First-principles data

Crystal	Case	Functional	Remark	Mean length of the Si-O bonds to the surface [Å]	Mean Bader charge of a molecule's largest adsorbed fragment [e]	Change in the cell's dipole moment from the uninhibited surface (positive if its positive end points outward) [e Å]
amorphous Al2O3 with 7.2×10¹⁴ OH/cm²	full inhibitor layer of bis(dimethylamino)dimethylsilane (bound by SiMe2(NMe2)2 + H* → SiC4H12N* + C2H7N), 1.11 nm² cell, 1.8 molecules per nm²	r²SCAN+rVV10	one patch of a glass that a learned potential made; the full layer is bonded otherwise than a lone molecule; the slab has a lower form	1.65	0.86	0.11